First-principles data

When RuO4 adsorbed on a full inhibitor layer of octylphosphonic acid (bound by OctPO3H2 → PC8H18O3* + ½ H2; 5.7 per nm²), less one molecule per cell, on Ru(0001) (clean surface) (1.57 nm² surface unit cell) is calculated with rev-vdW-DF2//r2SCAN+rVV10 (remark: not checked against measurements; the adsorbed precursor is ionized, so this holds only at about one per cell; the reference layer relaxed to a lower form), the molecular adsorption energy (negative if bound) is -1.13 eV.
When dimethylbis(methylcyclopentadienyl)hafnium adsorbed on a full inhibitor layer of acetylacetone (enol) (bound by Hacac → C5H7O2* + ½ H2; 2.7 per nm²), less one molecule per cell, on W(110) (clean surface) (1.48 nm² surface unit cell) is calculated with transition-state theory on optB88-vdW//r2SCAN+rVV10 (remark: not checked against measurements; with estimated vibrations), the Arrhenius activation energy of molecular desorption (250 °C) is 1.52 eV, the log10 of the rate constant of molecular desorption in s⁻¹ (150 °C) is 2.0, the log10 of the rate constant of molecular desorption in s⁻¹ (250 °C) is 5.5 and the log10 of the rate constant of molecular desorption in s⁻¹ (350 °C) is 7.8.
We ran r2SCAN+rVV10 on the reaction N-H* + Mo(PhEt)2 → N-Mo(PhEt)(PhEt·H)* (Mo(PhEt)2 = bis(ethylbenzene)molybdenum) on non-crystalline Si3N4 with areal densities of 4.3 F and 4.3 NH per square nanometre (1.16 nm² surface unit cell) (remark: this method missed its lab check on barriers; a lower path may exist; a structure isn't fully relaxed; its edge-sharing tetrahedra may be unusually reactive; one patch of a glass that a learned potential made; the slab has a lower form) and found that its transition-state energy (relative to the separated reactants) is 1.15 eV.
When the reaction Si(OH)(OtBu)3 → C12H27O4Si* + H* (by C-H scission; Si(OH)(OtBu)3 = tris(tert-butoxy)(hydroxy)silane) on bare Cu(111) (1.48 nm² cell) is calculated with rev-vdW-DF2//r2SCAN+rVV10 (remark: r2SCAN+rVV10 missed its lab check on barriers), the activation barrier (from the adsorbed state) is 1.55 eV and the transition-state energy (relative to the separated reactants) is 0.61 eV.